Computed values

Si(110):H (one H per topmost Si atom) versus amorphous SiO2, 4.1 OH/nm², initial uptake of (cyclopentadienyl)tris(dimethylamido)hafnium with no inhibitor, precursor pressure of 10 Pa
functional: transition-state theory on rev-vdW-DF2//r²SCAN+rVV10 (no better than guessing on published processes)
remark: this method missed its lab check on sticking probabilities; first steps on ideal surfaces, not a film's selectivity; one patch of a glass that a learned potential made; the slab has a lower form; this approach missed its lab check on selectivity; uptake on H-terminated Si(110) may be too high
decimal logarithm of the uptake-rate ratio H:Si(110) to SiO2 at 150 °C: -8.6
decimal logarithm of the uptake-rate ratio H:Si(110) to SiO2 at 250 °C: -8.2
decimal logarithm of the uptake-rate ratio H:Si(110) to SiO2 at 350 °C: -7.9